Compound & Symmetry & System & Theory & Remark & Result \\
\hline
cyclo-CH(SiI2)CHCHCHCH adsorbed on the Ni/Si-terminated NiSi(111) surface & - & - & optB88-vdW//rev-vdW-DF2 & the same calculation in rev-vdW-DF2 missed its lab check & formation energy referenced to gas-phase HI, SiH4, CH4 and H2 1.80 eV \\
clean (100)-oriented TiN surface & - & reaction MoO2Cl2 → MoO2Cl2* (between the inhibitors) at a full inhibitor layer of acetylacetone (enol) (bound by Hacac → C5H7O2* + ½ H2; 3.4 per nm²), less one molecule per cell,, 1.78 nm² surface unit cell & rev-vdW-DF2//r²SCAN+rVV10 & not checked against measurements & adsorbed-product state energy with respect to the isolated reactants -3.57 eV \\
an O vacancy with added N near the interface of amorphous SiO2 on amorphous InGaZnO4 & - & 2.2 Å into the amorphous InGaZnO4 from interface 1 & HSE06 & one site in one model; this method missed its lab check & isotropic N-14 hyperfine coupling constant of the atom with the largest spin density, charge state +2 33.8 MHz \\
isolated neutral Ge–Xe atom pair & - & sign convention: + for a positive Xe end, state: lowest found & scalar-relativistic r²SCAN & - & dipole moment at a separation of 0.7 Å 0.81 D; dipole moment at a separation of 0.8 Å 0.78 D; dipole moment at a separation of 0.9 Å 1.61 D; dipole moment at a separation of 1 Å 2.37 D; dipole moment at a separation of 1.1 Å 2.90 D; dipole moment at a separation of 1.2 Å 3.24 D \\
gaseous GaMe2 & - & name: dimethylgallium & ωB97M-V//ωB97X-D3(BJ) & not checked against measurements & first vertical ionization energy 6.99 eV; adiabatic ionisation energy 5.89 eV; vertical electron affinity EA_v 0.55 eV; adiabatic electron affinity 0.98 eV; anion VDE 1.26 eV \\
bare CoSi2(111), ending in a Si-Co-Si trilayer & - & N atom (in C3H10AlN; bonded to 3 C and Al) of reacted AlH3(NMe3) (split into C3H11AlN (on Co and Si) and H (on Co)), coverage 0.91 per nm² & r²SCAN ΔSCF on r²SCAN+rVV10 geometries & its lab check passed, but had no case like this; other products may be lower; the hole is probably overscreened in this small cell & N 1s core-level binding energy relative to EF (calibrated against one experimental peak) 401.34 eV \\
bare Cu(111) & - & reaction [C4H10O3P]* + MoO2Cl2 → Cl* + [C4H10O3P]MoO2Cl* at a full inhibitor layer of butylphosphonic acid (bound by BuPO3H2 → PC4H10O3* + ½ H2; 5.4 per nm²), 1.48 nm² cell, gas at 10 Pa & transition-state theory on optB88-vdW//r²SCAN+rVV10 & not checked against measurements; a chelated product may be lower; a higher saddle may lie on the way; from a constrained structure, not a true saddle; the product can fall back, so it assumes a further step that takes 1 s; the top may be a constrained point on the way into the layer; with estimated vibrations & log10 of the site-normalized net reaction rate in s⁻¹ at 250 °C, with competing channels neglected -12.5; log10 of the site-normalized net reaction rate in s⁻¹ at 400 °C, with competing channels neglected -11.4; log10 of the site-normalized net reaction rate in s⁻¹ at 550 °C, with competing channels neglected -11.6 \\
sapphire (Al2O3) & - & gallium dopant on an aluminum site, spin state with total moment 0 μB for defect charge 0 and 1 μB for defect charge -1 & HSE06 + one-dimensional multiphonon theory & one charge is never the lowest (negative U); from an extrapolated curve; such values missed their lab check badly, and real capture can be far faster & direct multiphonon electron capture cross-section at 300 K, charge state 0 1.1e-17 cm²; direct multiphonon electron capture cross-section at 150 K, charge state 0 2.3e-19 cm²; direct multiphonon electron capture cross-section at 450 K, charge state 0 1.1e-16 cm²; Cn (300 K, direct multiphonon capture, defect charge q = 0 before capture) 2e-10 cm³/s; local Arrhenius activation energy of the electron-capture cross-section σn at about 300 K, trap charge 0 before capture 0.16 eV \\
dried amorphous SiO2, with strained, exposed Si and 1.4 free OH per nm² & - & reaction RuO4 → RuO3* + O* (opening one of the surface's Si-O bonds), 1.45 nm² cell, gas at 10 Pa & transition-state theory on optB88-vdW//r²SCAN+rVV10 & r2SCAN+rVV10 missed its lab check on sticking probabilities; a higher saddle may lie on the way; an unconfirmed saddle; one patch of a glass that a learned potential made; the product can fall back, so it assumes a further step that takes 1 s; the slab has a lower form; with estimated vibrations & log10 of the site-normalized net reaction rate in s⁻¹ at 150 °C, with competing channels neglected -8.7; log10 of the site-normalized net reaction rate in s⁻¹ at 250 °C, with competing channels neglected -9.6; log10 of the site-normalized net reaction rate in s⁻¹ at 350 °C, with competing channels neglected -10.1; log10 of the site-normalized net reaction rate in s⁻¹ at 450 °C, with competing channels neglected -10.5 \\
isolated neutral Ca–Zr atom pair & - & lowest unrestricted SCF solution located & scalar-relativistic PBE0 & unlike r2SCAN's & twice the total spin projection (2S_z) at 0.8 Å 0.00; twice the total spin projection (2S_z) at 2 Å 0.00 \\
Al0.67Sc0.33N with 4.17% cation-site Lu doping in the layered-hexagonal (h-BN-type) phase, layers held planar & - & fully relaxed Al30Sc16Lu2N48 supercell, one special quasi-random structure & r²SCAN+rVV10 & not checked against measurements & a-axis lattice parameter 3.451 Å; c-axis lattice constant 4.321 Å \\
gaseous LaI2⁺ & - & singlet, cation of: lanthanum diiodide & ωB97X-D3(BJ) & - & zero-point energy 0.033 eV \\
cubic GaAs & - & boron dopant on a gallium site adjacent to a missing gallium atom, charge -3, atom: As with 1 B at 2.13 Å and 2 Ga at 2.45 to 2.46 Å, 2.1 Å from the defect & r²SCAN ΔSCF & such values missed their lab check; one k-point can split like atoms by about 0.3 eV & As 3d XPS chemical shift relative to the defect-free host -1.21 eV; initial-state contribution to the As 3d core-level shift relative to the perfect crystal -1.22 eV; final-state term of the As 3d CLS (referenced to the defect-free bulk) 0.01 eV \\
amorphous-phase InGaZnO4 & - & O atom (bonded to 2 In and 2 Zn; 3.11 Å from the defect) at an O vacancy holding one H (charge -1; as H on metal; the missing O was bonded to 1 In and 2 Zn; nearest metals Zn at 1.9 Å, In at 2.2 Å, Zn at 2.4 Å, Ga at 3.0 Å and Zn at 3.5 Å) & r²SCAN & such values missed their lab check; a learned potential made the glass; metals trap two of the electrons, and in HSE06 such forms are almost never as stable as charge +1 & C_Q (e²qQ/h) of ¹⁷O 3.44 MHz; quadrupolar asymmetry parameter ηQ 0.36 \\
O-enriched TiN(001)/monoclinic ZrO2(010)/TiN(001) heterostructure (O excess of 5.5 nm⁻²) & - & Zr atom (bonded to 8 O at 2.00 to 2.63 Å; bonded to the added O; 3.4 Å into the monoclinic ZrO2(010) from the electrode's outer plane) at interstitial O (1.8 Å into the monoclinic ZrO2(010) from the electrode's outer plane) in a stack & r²SCAN & one small model of the interface; includes a wider rearrangement of the stack & ground-state QTAIM charge of Zr 2.67 e; screening charge (electrons gained) on the core-hole atom in bands within roughly 1 eV of EF 0.33 \\
amorphous In-Ga-Zn oxide (In:Ga:Zn = 4:1:1) & - & O atom (bonded to 2 In, 1 Ga and 1 Zn at 1.86 to 2.47 Å), defect-free, quenched sample 3 & HSE06 on r²SCAN geometries & such values missed their lab check; a learned potential made the glass & C_Q (e²qQ/h) of ¹⁷O 2.42 MHz \\
first transition state in the aqueous cleavage of the Si-N bond of Si(NHSiH3)2(OH)-NHSiH3 (a cluster model of silicon nitride) by F⁻ & - & 3 further explicit waters, etchant at 1 mol/L, associative path; at this point: Si-F forms & B3LYP-D4/C-PCM & - & silicon–nitrogen separation along the bond to the leaving group 1.745 Å; imaginary frequency magnitude 121 cm-1; r(Si–F, forming) 2.231 Å; ∠(incoming group···central atom–leaving group) 81 ° \\
amorphous In-Ga-Zn oxide (In:Ga:Zn = 5:1:3) & - & O atom (bonded to 3 In and 1 Zn; 2.56 Å from the defect) (the higher in shift of 2 such) at interstitial H (charge -1; as H on metal; nearest metals In at 1.9 Å, In at 1.9 Å, In at 2.5 Å, In at 2.8 Å and Zn at 3.3 Å) & r²SCAN & not checked against measurements; a learned potential made the glass; usually not the lowest form at this charge; without the cell's charged background, about 0.2 eV higher per unit of positive charge; with the core hole its sign may differ & O 1s XPS binding energy shift (initial-state approximation) referenced to the mean of all O sites in the defect-free film -0.37 eV; initial-state O 1s core-level shift (CLS) from the same atom's binding energy in the pristine structure -0.08 eV \\
free-standing Hf0.5Zr0.5O2 slab (parent phase: polar orthorhombic Pca21, orientation: (101), cation layers: 12) & - & polar axis along c, alternating Hf and Zr planes, 3 H2O adsorbed on each surface and 1 H⁺ transferred from the positive to the negative surface per 37 Å² cell & LDA on r²SCAN+rVV10 geometries & not checked against measurements; some molecules are loosely bound and turn easily; sensitive to the arrangement of H & vacuum level step across the film (positive-polarization side minus negative-polarization side) -0.26 eV \\
In-Ga-Zn oxide (amorphous, 1:4:1 metal atomic ratio) & - & O atom (bonded to 1 In and 2 Ga at 1.80 to 2.14 Å), no defects, quench #1 & r²SCAN with semicore states & such values missed their lab check; a learned potential made the glass & C_Q (e²qQ/h) of ¹⁷O 5.48 MHz \\
gas-phase ion-pair formation e⁻ + Ru(EtCp)Et(CO) → RuEt(CO)⁺ (rearranged) + EtCp⁻ + e⁻ & - & - & r²SCAN-D4//ωB97X-D3(BJ) & not checked against measurements; a ground state's spin is unsure & 0 K thermochemical threshold energy 9.33 eV \\
crystalline germanium (Fd-3m) with 8.1×10²⁰ cm⁻³ of arsenic impurities occupying 1.85% of the lattice sites & - & neutral dopants in a periodic supercell, undoped r2SCAN lattice parameters, without SOC, CBM taken at L & TASK on r²SCAN geometries & the same calculation in HSE06 missed its lab check; the sampled k-points may miss some valleys & upward shift of the absorption onset energy (pristine host, same electron density, uniform neutralising background) 0.564 eV; electron optical mass in the jellium-doped pure host at equal carrier density 0.170 mₑ; unscreened plasma frequency of the undoped host with the same number of electrons in a jellium background 2.56 eV \\
bare Ru(0001) vs. a-TiO2 (4.1 OH/nm²) & - & initial uptake of bis(ethylcyclopentadienyl)ruthenium after the inhibitor (dimethylamino)trimethylsilane (100 Pa; a full layer wherever it stays), precursor partial pressure 10 Pa & transition-state theory on r²SCAN+rVV10 (no better than guessing on published processes) & this method missed its lab check on sticking probabilities; first steps on ideal surfaces, not a film's selectivity; one patch of a glass that a learned potential made; this approach missed its lab check on selectivity; uptake on Ru(0001) is rough; uptake on TiO2 is rough & log10(R_Ru(0001)/R_TiO2) for uptake at 150 °C 41.2; log10(R_Ru(0001)/R_TiO2) for uptake at 250 °C 33.2; log10(R_Ru(0001)/R_TiO2) for uptake at 350 °C 27.7 \\
H2O adsorbed on fluorinated bixbyite In2O3(111), with 3.4 bridging F per nm² & - & coverage 0.56 per nm², intact & r²SCAN+rVV10 & - & shortest adsorbate–surface O–In distance 2.25 Å; shortest H···F hydrogen-bond distance (adsorbate O-H donor) 1.57 Å; largest change in O-H bond length on adsorption 0.039 Å \\
layered hexagonal (held flat) AlN with Zn on 25% of the cation sites and Hf on 25% of the cation sites & - & stress-free, one quasi-random Al24Zn12Hf12N48 cell & HSE06 on r²SCAN+rVV10 geometries & this method missed its lab check & calculated band-gap energy (counting any defect levels) 2.09 eV \\
reaction Al(acac)(CH3)* → Al(CH3)* + acac* on Mo(321) & - & acac: acetylacetonate & rev-vdW-DF2 & this method missed its lab check & energy barrier for the surface reaction from the adsorbed initial state 1.06 eV \\
initially bare GaN(10-10), after replacing 2.0 N per nm² by 3 Cl each & - & 0.99 nm² cell & r²SCAN+rVV10 & from a provisional projection & baseline mean ICOHP per surviving Ga–N back bond, prior to modification, surface Ga that goes on to bond 1 added Cl -6.12 eV; avg. ICOHP (Ga–N back bonds, intact), after modification, surface Ga bound to 1 added Cl -5.57 eV \\
monoclinic ZrO2 & P21/c, monoclinic & cadmium dopant on a zirconium site, chemical potentials referenced to the elemental phases & rev-vdW-DF2 with HSE06 band edges & not checked against measurements & defect formation enthalpy with the Fermi energy at midgap 7.97 eV; most stable charge state with the Fermi level at midgap -2 e \\
In-Ga-Zn oxide (amorphous, 5:1:6 metal atomic ratio) & - & O atom (bonded to 2 In and 2 Zn; 3.05 Å from the defect) at an O vacancy (charge 0; the missing O was bonded to 2 In and 1 Ga; nearest metals Ga at 1.5 Å, In at 1.8 Å, Zn at 3.2 Å, In at 3.3 Å and Zn at 3.4 Å) & HSE06 on r²SCAN geometries & such values missed their lab check; a learned potential made the glass; includes a lasting rearrangement of the glass & C_Q (e²qQ/h) of ¹⁷O 2.09 MHz \\
amorphous In-Ga-Zn oxide (In:Ga:Zn = 2:1:1) & - & O atom (of a hydroxyl; neighbours In at 2.18 Å (which has 5 O), In at 2.28 Å (6 O), In at 2.38 Å (5 O); H at 0.977 Å; 0.98 Å from the defect) at interstitial H (charge +1; as a hydroxyl; nearest metals In at 2.6 Å, Ga at 2.6 Å, In at 2.7 Å, Ga at 2.8 Å and In at 2.8 Å) & r²SCAN & not checked against measurements; a learned potential made the glass; without the cell's charged background, about 0.2 eV higher per unit of positive charge; with the core hole its sign may differ & O 1s XPS binding energy shift (initial-state approximation) referenced to the mean of all O sites in the defect-free film 1.18 eV; initial-state O 1s core-level shift (CLS) from the same atom's binding energy in the pristine structure 1.62 eV \\
aqueous [Co(H3SiO4)(H2O)5]²⁺ & - & octahedral, singlet, ligand bound by 1 O, protonated at O ×3; ligand, in any protonation state: silicate & B3LYP-D4/C-PCM with no outer waters & - & length of the O–H bond to the most positive H atom 0.975 Å; vibrational zero-point energy 472.2 kJ/mol; CN_Co 6 \\
cristobalite-like GeSe2 & I-42d & H on Se's site, with the pure elements as reservoirs & r²SCAN+rVV10 with HSE06 band edges & not checked against measurements & defect formation enthalpy with the Fermi energy at midgap 1.40 eV; most stable charge state with the Fermi level at midgap -1 e \\